DFT results

HSE06 hybrid DFT gives ilmenite NiTiO$_{3}$ (R$\bar{3}$) (-1% [0001] uniaxial strain) (remark: not the ground state) a calculated band gap of 4.07 eV.
HSE06 hybrid DFT predicts that HfW$_{2}$AlN$_{4}$ (P3m1) has a calculated band gap of 0.00 eV.